Calculations on Pt4Co4Ge in I4/mmm with r2SCAN yield a volume per atom of 13.3 Å³/atom.
Calculations on MgAl in C2/m (on the lattice of MgGa) with PBEsol (remark: doubtful) yield an avg. Fermi velocity v_F of 10.60 10⁵ m/s.